formula, space group, functional, V/N [A^3/atom]
ZnSc₂(SeO₃)₄, Pc, DFT (r2SCAN), 15